Simulation summary

[RPBE] Σ85 (760)[001] symmetric tilt grain boundary in fcc Cu (remark: the same calculation in r2SCAN missed its lab check; a lower structure may exist; may depend on the cell's size): grain boundary formation energy = 0.384 J/m2